aqueous conversion of [Cu(C4H4O6)(H2O)2]⁻ (roughly seesaw, singlet, ligand bound by 2 alcohol OH, protonated at coordinated alcohol O ×2) to [Cu(C4H4O6)(H2O)2]⁻ (seesaw, singlet, ligand bound by 1 alcohol OH and 1 carboxyl O, protonated at alcohol O and coordinated alcohol O), ligand, in any protonation state: L-tartrate | ωB97M-V/SMD//B3LYP-D4 with no outer waters (remark: not checked against measurements) | standard Gibbs energy difference (products − reactants) at 25 °C -2.3 kJ/mol
aqueous conversion of [Ta(HCO3)(OH)4(H2O)] (distorted octahedral, singlet, ligand bound by 1 O, protonated at O) to [Ta(CO3)(OH)3(H2O)2] (pentagonal bipyramidal, singlet, ligand bound by 2 O), balanced by liquid water; ligand, in any protonation state: carbonate | r2SCAN-D4/SMD//B3LYP-D4 with no outer waters (remark: not checked against measurements) | standard Gibbs energy difference (products − reactants) at 25 °C 4.1 kJ/mol
the aqueous conversion of [B(C6H5O2)(OH)2] (trigonal planar, singlet, ligand bound by 1 phenolic O, protonated at phenolic O) to [B(C6H4O2)(OH)] (trigonal planar, singlet, ligand bound by 2 phenolic O), balanced by liquid water; ligand, in any protonation state: catecholate | LC-ωPBE-D3(BJ)/SMD//B3LYP-D4 with no outer waters (remark: not checked against measurements) | standard Gibbs energy difference (products − reactants) at 25 °C -6.7 kJ/mol
aqueous conversion of [MnF5]²⁻ (square pyramidal, quintet) to [MnF5(H2O)]²⁻ (octahedral, quintet), reaction balanced with liquid water | ωB97M-V/SMD//B3LYP-D4 with no outer waters (remark: not checked against measurements) | standard Gibbs energy difference (products − reactants) at 25 °C 5.4 kJ/mol
aqueous conversion of [Cu(C2H8N2)(OH)] (distorted T-shaped, singlet, ligand bound by 2 amine N) to [Cu(C2H8N2)(OH)] (linear, singlet, ligand bound by 1 amine N), ligand, in any protonation state: ethylenediamine | LC-ωPBE-D3(BJ)/SMD//B3LYP-D4 with no outer waters (remark: not checked against measurements) | standard Gibbs energy difference (products − reactants) at 25 °C 0.7 kJ/mol
the aqueous conversion of [Cd(OH)2(H2O)3] (distorted square pyramidal, singlet) to [Cd(OH)2(H2O)2] (seesaw, singlet), balanced by liquid water | ωB97M-V/SMD//B3LYP-D4 with no outer waters (remark: not checked against measurements) | standard Gibbs energy difference (products − reactants) at 25 °C -2.9 kJ/mol
aqueous conversion of [WOF3(H2O)2] (distorted octahedral, doublet) to [WOF3(H2O)] (square pyramidal, doublet), reaction balanced with liquid water | ωB97M-V/SMD//B3LYP-D4 with no outer waters (remark: not checked against measurements) | standard Gibbs energy difference (products − reactants) at 25 °C 18.7 kJ/mol
aqueous conversion of [MoO2(H3SiO4)(OH)(H2O)2] (distorted octahedral, singlet, ligand bound by 1 O, protonated at O ×3) to [MoO2(H3SiO4)(OH)(H2O)] (trigonal bipyramidal, singlet, ligand bound by 1 O, protonated at O ×3), balanced by liquid water; ligand, in any protonation state: silicate | ωB97M-V/SMD//B3LYP-D4 with no outer waters (remark: not checked against measurements) | standard Gibbs energy difference (products − reactants) at 25 °C -5.2 kJ/mol